Ge(100)-(2×1), with one H on each dimer atom, C atom (in C4H12NSi; bonded to 3 H and C; one of 2 alike) of the adsorbed product of the step Ge-H* + SiH2(NEt2)2 → Ge-SiH2(NEt2)* + HNEt2, coverage 0.78 per nm² by r²SCAN ΔSCF on r²SCAN+rVV10 geometries (remark: its lab check passed, but had no case like this; the product may have lower forms) → BE(C 1s) relative to E_vac of the surface prior to adsorption (single-line experimental calibration) 289.50 eV
clean (100)-oriented MgO surface, C atom (bonded to 2 F and C) of intact adsorbed hexafluorobutadiene, coverage 0.71 per nm² by PBEsol ΔSCF on r²SCAN+rVV10 geometries (remark: its lab check passed, but had no case like this; at best metastable, as a reacted form is lower; less sure, as electrons probably drifted into a level that the hole pulls down) → BE(C 1s) relative to E_vac of the surface prior to adsorption (single-line experimental calibration) 293.89 eV
bare GaN(10-10), C atom (in C2H6N; bonded to 3 H and N; one of 2 alike) of reacted SiH(NMe2)3 (split into C4H13N2Si (on Ga and N) and C2H6N (on Ga)), coverage 1.01 per nm² by HSE06 ΔSCF on r²SCAN+rVV10 geometries (remark: its lab check passed, but had no case like this; other products may be lower) → BE(C 1s) relative to E_vac of the surface prior to adsorption (single-line experimental calibration) 290.11 eV
pristine nickel (111) substrate, C atom (in C5MoO5; bonded to O and Mo, and to 3 Ni of the surface; one of 3 alike) of reacted Mo(CO)6 (split into C5MoO5 (on Ni) and CO (on Ni)), coverage 1.20 per nm² by r²SCAN ΔSCF on r²SCAN+rVV10 geometries (remark: its lab check passed, but had no case like this; other products may be lower) → EB(C 1s) (EF = 0, calibrated to one experimental line) 285.22 eV